First-principles data

Calculations on rhombohedral GaF3 (0001) covered by hexagonal YCu5 (0001) with r2SCAN+rVV10 (remark: this method failed a lab check: work of separation) yield a work of separation of 2.27 J/m².